DFT results

Calculations on gaseous CoCl2(PH3) (name: dichloro(phosphine)cobalt) with PBE0-D3(BJ)//ωB97X-D3(BJ) (remark: the doublet is spin-contaminated, so the true gap may differ much) yield an E_elec(S = 1/2) − E_elec(S = 3/2) of 0.60 eV.
Calculations on gaseous RhHCl2⁺ (quartet, rearranged, cation of: dichlorohydridorhodium) with B2GP-PLYP-D3(BJ)//ωB97X-D3(BJ) yield an E_elec(S = 1/2) − E_elec(S = 3/2) of 0.24 eV.
Calculations on gaseous WHF2 (name: difluorohydridotungsten) with ωB97M-V//ωB97X-D3(BJ) (remark: a ground state's spin is unsure) yield an E_elec(S = 1/2) − E_elec(S = 3/2) of 0.06 eV.
With r2SCAN-D4//ωB97X-D3(BJ), we obtain for gaseous NbI2 (name: niobium diiodide) (remark: the doublet is spin-contaminated, so the true gap may differ much) an E_elec(S = 1/2) − E_elec(S = 3/2) of 0.53 eV.
Calculations on gaseous W(CO)(NH3)⁻ (quartet, anion of: ammine(carbonyl)tungsten) with r2SCAN-D4//ωB97X-D3(BJ) (remark: the doublet is spin-contaminated, so the true gap may differ much) yield an E_elec(S = 1/2) − E_elec(S = 3/2) of 0.21 eV.
Calculations on gaseous MoH4⁻ (quartet, anion of: molybdenum tetrahydride) with r2SCAN-D4//ωB97X-D3(BJ) yield an E_elec(S = 1/2) − E_elec(S = 3/2) of 0.54 eV.
With r2SCAN-D4//ωB97X-D3(BJ), we obtain for gaseous MoO⁺ (quartet, cation of: molybdenum monoxide) (remark: a ground state's spin is unsure) an E_elec(S = 1/2) − E_elec(S = 3/2) of 0.31 eV.
With PBE0-D3(BJ)//ωB97X-D3(BJ), we obtain for gaseous Ru(C6H6)⁻ (quartet, anion of: (benzene)ruthenium) (remark: the doublet is spin-contaminated, so the true gap may differ much) an E_elec(S = 1/2) − E_elec(S = 3/2) of 0.35 eV.
Calculations on gaseous WCp2⁺ (quartet, cation of: bis(cyclopentadienyl)tungsten) with ωB97M-V//ωB97X-D3(BJ) (remark: the doublet is spin-contaminated, so the true gap may differ much) yield an E_elec(S = 1/2) − E_elec(S = 3/2) of 0.54 eV.
With B2GP-PLYP-D3(BJ)//ωB97X-D3(BJ), we obtain for gaseous Rh(Me-amd)⁻ (quartet, anion of: (N,N'-dimethylacetamidinato)rhodium) (remark: the doublet is spin-contaminated, so the true gap may differ much; a ground state's spin is unsure) an E_elec(S = 1/2) − E_elec(S = 3/2) of 0.12 eV.
With ωB97M-V//ωB97X-D3(BJ), we obtain for gaseous Os(OH)2⁻ (quartet, anion of: dihydroxoosmium) (remark: the doublet is spin-contaminated, so the true gap may differ much) an E_elec(S = 1/2) − E_elec(S = 3/2) of 0.48 eV.
With r2SCAN-D4//ωB97X-D3(BJ), we obtain for gaseous TiCp (name: (cyclopentadienyl)titanium) (remark: the doublet is spin-contaminated, so the true gap may differ much; a ground state's spin is unsure) an E_elec(S = 1/2) − E_elec(S = 3/2) of 0.34 eV.
Calculations on gaseous Ti(OiPr) (name: isopropoxotitanium) with B2GP-PLYP-D3(BJ)//ωB97X-D3(BJ) (remark: the doublet is spin-contaminated, so the true gap may differ much; a ground state's spin is unsure) yield an E_elec(S = 1/2) − E_elec(S = 3/2) of 0.00 eV.
Calculations on gaseous Mo(O)Et (name: ethyloxomolybdenum) with ωB97M-V//ωB97X-D3(BJ) (remark: the doublet is spin-contaminated, so the true gap may differ much) yield an E_elec(S = 1/2) − E_elec(S = 3/2) of 0.38 eV.
With r2SCAN-D4//ωB97X-D3(BJ), we obtain for gaseous Nb(NH2)2 (name: diamidoniobium) (remark: the doublet is spin-contaminated, so the true gap may differ much) an E_elec(S = 1/2) − E_elec(S = 3/2) of 0.33 eV.
Calculations on gaseous PdO⁺ (quartet, cation of: palladium monoxide) with ωB97M-V//ωB97X-D3(BJ) (remark: the doublet is spin-contaminated, so the true gap may differ much) yield an E_elec(S = 1/2) − E_elec(S = 3/2) of 0.46 eV.
With B2GP-PLYP-D3(BJ)//ωB97X-D3(BJ), we obtain for gaseous WSF (name: fluorosulfidotungsten) (remark: the doublet is spin-contaminated, so the true gap may differ much) an E_elec(S = 1/2) − E_elec(S = 3/2) of 0.43 eV.
Calculations on gaseous MnBr(CO)2⁻ (quartet, anion of: bromodicarbonylmanganese) with r2SCAN-D4//ωB97X-D3(BJ) (remark: the doublet is spin-contaminated, so the true gap may differ much; a ground state's spin is unsure) yield an E_elec(S = 1/2) − E_elec(S = 3/2) of -0.06 eV.
With PBE0-D3(BJ)//ωB97X-D3(BJ), we obtain for gaseous RhF(NH2) (name: amidofluororhodium) (remark: a ground state's spin is unsure) an E_elec(S = 1/2) − E_elec(S = 3/2) of 0.17 eV.
With PBE0-D3(BJ)//ωB97X-D3(BJ), we obtain for gaseous OsO⁻ (quartet, anion of: osmium monoxide) (remark: the doublet is spin-contaminated, so the true gap may differ much) an E_elec(S = 1/2) − E_elec(S = 3/2) of 0.43 eV.
With r2SCAN-D4//ωB97X-D3(BJ), we obtain for gaseous Re(OH)2 (name: dihydroxorhenium) (remark: a ground state's spin is unsure) an E_elec(S = 1/2) − E_elec(S = 3/2) of 0.03 eV and a ΔE_elec(sextet − quartet) of 0.09 eV.
With B2GP-PLYP-D3(BJ)//ωB97X-D3(BJ), we obtain for gaseous NbMe3⁻ (quartet, anion of: trimethylniobium) (remark: the doublet is spin-contaminated, so the true gap may differ much) an E_elec(S = 1/2) − E_elec(S = 3/2) of 0.35 eV.
With PBE0-D3(BJ)//ωB97X-D3(BJ), we obtain for gaseous CoCl(CO)2⁺ (quartet, cation of: dicarbonylchlorocobalt) an E_elec(S = 1/2) − E_elec(S = 3/2) of 0.46 eV.
With r2SCAN-D4//ωB97X-D3(BJ), we obtain for gaseous RhClBr (name: bromochlororhodium) an E_elec(S = 1/2) − E_elec(S = 3/2) of 0.51 eV.